Simulation summary

AlN, Zr_Al–Ti_Al, in its lowest form at each charge
functional: r2SCAN meta-GGA
remark: the spin is unsure; not checked against measurements
relaxation volume (charge -1, Fermi level at the valence band top): 14.3 Å³
relaxation volume (charge -1, Fermi level at the conduction band bottom): 7.5 Å³
slope of the formation energy with tensile biaxial strain in the (001) plane (charge -1, Fermi level at the valence band top): -547 meV/%
slope of the formation energy with tensile strain under uniaxial stress along [100] (charge -1, Fermi level at the valence band top, minimum over orientations): -216 meV/%
slope of the formation energy with tensile strain under uniaxial stress along [100] (charge -1, Fermi level at the valence band top, maximum over orientations): -185 meV/%

Si, Cr_i–Zn_Si, in its lowest form at each charge
functional: DD-r2SCAN
relaxation volume (charge +1, Fermi level at the valence band top): 8.4 Å³
relaxation volume (charge +1, Fermi level at the conduction band bottom): 5.7 Å³
slope of the formation energy with tensile biaxial strain in the (001) plane (charge +1, Fermi level at the valence band top): -66 meV/%
slope of the formation energy with tensile strain under uniaxial stress along [110] (charge +1, Fermi level at the valence band top, minimum over orientations): -59 meV/%
slope of the formation energy with tensile strain under uniaxial stress along [110] (charge +1, Fermi level at the valence band top, maximum over orientations): -2 meV/%

GaN, Cd_Ga–Ca_Ga, in its lowest form at each charge
functional: HSE06 hybrid DFT
remark: the spin is unsure; not checked against measurements
relaxation volume (charge +1, Fermi level at the valence band top): 20.3 Å³
relaxation volume (charge +1, Fermi level at the conduction band bottom): 26.4 Å³
slope of the formation energy with tensile biaxial strain in the (001) plane (charge +1, Fermi level at the valence band top): -446 meV/%
slope of the formation energy with tensile strain under uniaxial stress along [100] (charge +1, Fermi level at the valence band top, minimum over orientations): -173 meV/%
slope of the formation energy with tensile strain under uniaxial stress along [100] (charge +1, Fermi level at the valence band top, maximum over orientations): -112 meV/%

ferroelectric orthorhombic HfO2, Y_Hf–Mg_Hf, in its lowest form at each charge
functional: r2SCAN meta-GGA
remark: the pair may not be bound; not checked against measurements
relaxation volume (charge -3, Fermi level at the valence band top): 10.7 Å³
relaxation volume (charge -3, Fermi level at the conduction band bottom): 5.4 Å³
slope of the formation energy with tensile biaxial strain in the (001) plane (charge -3, Fermi level at the valence band top): -175 meV/%
slope of the formation energy with tensile strain under uniaxial stress along [100] (charge -3, Fermi level at the valence band top): 2 meV/%

hexagonal Hf (space group #194), F_i, most stable site, F next to 6 Hf
functional: r2SCAN meta-GGA
remark: rough, from a coarse k-mesh
relaxation volume: 5.1 Å³

tetragonal HfSiO4 (space group #141), P_Si–B_Si, in its lowest form at each charge
functional: r2SCAN meta-GGA
remark: not checked against measurements
relaxation volume (charge 0): -8.6 Å³
slope of the formation energy with tensile biaxial strain in the (001) plane (charge 0): 84 meV/%
slope of the formation energy with tensile strain under uniaxial stress along [100] (charge 0, minimum over orientations): 38 meV/%
slope of the formation energy with tensile strain under uniaxial stress along [100] (charge 0, maximum over orientations): 42 meV/%

wurtzite ZnO (space group P63mc), S on O's site next to S on O's site, in its lowest form at each charge
functional: DD-r2SCAN
remark: not checked against measurements
relaxation volume (charge +2, Fermi level at the valence band top): 28.5 Å³
relaxation volume (charge +2, Fermi level at the conduction band bottom): 33.4 Å³
slope of the formation energy with tensile biaxial strain in the (001) plane (charge +2, Fermi level at the valence band top): -206 meV/%
slope of the formation energy with tensile strain under uniaxial stress along [100] (charge +2, Fermi level at the valence band top, minimum over orientations): -97 meV/%
slope of the formation energy with tensile strain under uniaxial stress along [100] (charge +2, Fermi level at the valence band top, maximum over orientations): 25 meV/%

diamond (C), Al_C–Al_C, in its lowest form at each charge
functional: r2SCAN meta-GGA
relaxation volume (charge 0): 16.6 Å³
slope of the formation energy with tensile biaxial strain in the (001) plane (charge 0): -834 meV/%
slope of the formation energy with tensile strain under uniaxial stress along [110] (charge 0, minimum over orientations): -550 meV/%
slope of the formation energy with tensile strain under uniaxial stress along [110] (charge 0, maximum over orientations): -272 meV/%

θ-Al2O3 (space group #12), Hf_Al–Ga_Al, in its lowest form at each charge
functional: r2SCAN meta-GGA
remark: not checked against measurements
relaxation volume (charge +1, Fermi level at the valence band top): 13.1 Å³
relaxation volume (charge +1, Fermi level at the conduction band bottom): 20.2 Å³
slope of the formation energy with tensile biaxial strain in the (001) plane (charge +1, Fermi level at the valence band top): -262 meV/%
slope of the formation energy with tensile strain under uniaxial stress along [100] (charge +1, Fermi level at the valence band top): -59 meV/%

monoclinic ZrO2 (space group #14), Ti_Zr–F_O, in its lowest form at each charge
functional: r2SCAN meta-GGA
remark: not checked against measurements
relaxation volume (charge 0): -3.7 Å³

4H-SiC (space group P63mc), C on Si's site next to Cl on C's site, in its lowest form at each charge
functional: HSE06 hybrid DFT
remark: not checked against measurements
relaxation volume (charge +2, Fermi level at the valence band top): 1.9 Å³
relaxation volume (charge +2, Fermi level at the conduction band bottom): 2.7 Å³
slope of the formation energy with tensile biaxial strain in the (001) plane (charge +2, Fermi level at the valence band top): -173 meV/%
slope of the formation energy with tensile strain under uniaxial stress along [100] (charge +2, Fermi level at the valence band top, minimum over orientations): -112 meV/%
slope of the formation energy with tensile strain under uniaxial stress along [100] (charge +2, Fermi level at the valence band top, maximum over orientations): 18 meV/%

cubic BN (space group #216), O_N–C_B, in its lowest form at each charge
functional: DD-r2SCAN
remark: not checked against measurements
relaxation volume (charge 0): 1.6 Å³
slope of the formation energy with tensile biaxial strain in the (001) plane (charge 0): -64 meV/%
slope of the formation energy with tensile strain under uniaxial stress along [110] (charge 0, minimum over orientations): -133 meV/%
slope of the formation energy with tensile strain under uniaxial stress along [110] (charge 0, maximum over orientations): 68 meV/%

GaP, Sn_i, in the lowest form on its migration path
functional: HSE06 hybrid DFT
remark: a rival form or path lies close; not checked against measurements
relaxation volume (charge +2, Fermi level at the valence band top): 30.5 Å³
relaxation volume (charge +2, Fermi level at the conduction band bottom): 24.1 Å³

TaN (space group P-62m), B trapped at a vacancy of Ta, the lowest of the inequivalent Ta sites, B next to 2 N
functional: r2SCAN meta-GGA
remark: rough, from a coarse k-mesh
relaxation volume: -4.0 Å³

orthorhombic TiSi (space group #62), S bound to the Ti vacancy, S next to 1 Si and 4 Ti, host Si displaced off the lattice sites
functional: r2SCAN meta-GGA
remark: rough, from a coarse k-mesh
relaxation volume: 3.2 Å³

Mo2C (space group Pbcn), O migration by the interstitial mechanism, at the highest saddle for diffusion in three dimensions, O next to 4 Mo and 3 C
functional: r2SCAN meta-GGA
remark: rough, from a coarse k-mesh
relaxation volume: 9.1 Å³